| crystal | symmetry | method | result |
|---|---|---|---|
| Pd2Fe3 | R-3m, #166 | MACE-MPA-0 (machine-learned potential) | lowest zone-center optical phonon frequency (negative if imaginary) 51.21 cm^-1 |
| GeSi2O6 | C222, #21 | DFT-r2SCAN | ΔEf -2.57 eV per atom |
| Ni4Hg3Sn3 | P2/m | DFT-PBE | length of lattice vector a 5.377 Å; unit cell dimension b 4.450 Å; lattice constant c 7.720 Å; crystal density 10.72 g/cm^3; nearest-neighbor distance averaged over all atoms 2.659 Å; ∠(a, c) of the conventional cell 90.37 degrees |
| CoV2P2O10 | P21/c | DFT-r2SCAN | maximum spin magnetic moment on a single atom 2.670 μ_B |